Calculated properties

Compound; Space group; Functional; d_max from Fe to its first coordination shell [Å]
Pd₂FeSe₂; Ibam; GGA-PBEsol; 2.800